First-principles data

LAK on r2SCAN geometries run on amorphous In-Ga-O with In:Ga = 1:2, In atom (bonded to 6 O at 2.05 to 2.28 Å), non-defective cell, melt-quench realization 7 (remark: such values missed their lab check, which had only other elements; a learned potential made the glass) finished: ¹¹⁵In quadrupolar coupling constant C_Q = -217 MHz
DFT-r2SCAN run on amorphous indium gallium zinc oxide with an atomic ratio of In:Ga:Zn = 3:2:1, In atom (bonded to 6 O; 2.82 Å from the defect) at interstitial H (charge -1; as H on metal; nearest metals In at 1.9 Å, In at 2.2 Å, In at 2.7 Å, In at 2.8 Å and Ga at 2.9 Å) (remark: such values missed their lab check, which had only other elements; a learned potential made the glass; usually not the lowest form at this charge) finished: ¹¹⁵In quadrupolar coupling constant C_Q = 202 MHz, quadrupole asymmetry parameter η = 0.72
LAK on r2SCAN geometries run on reduced-density amorphous InGaZnO₄ (ρ = 5.53 g cm⁻³), In atom (bonded to 5 O; 3.46 Å from the defect) at interstitial H (charge +1; as a hydroxyl; nearest metals In at 2.5 Å, In at 2.6 Å, Ga at 2.9 Å, In at 3.2 Å and In at 3.5 Å) (remark: such values missed their lab check, which had only other elements; a learned potential made the glass) finished: ¹¹⁵In quadrupolar coupling constant C_Q = -138 MHz
r2SCAN with semicore states run on amorphous In-Ga-O with In:Ga = 2:1, In atom (bonded to 5 O at 2.07 to 2.25 Å), non-defective cell, melt-quench realization 5 (remark: such values missed their lab check, which had only other elements; a learned potential made the glass) finished: ¹¹⁵In quadrupolar coupling constant C_Q = 242 MHz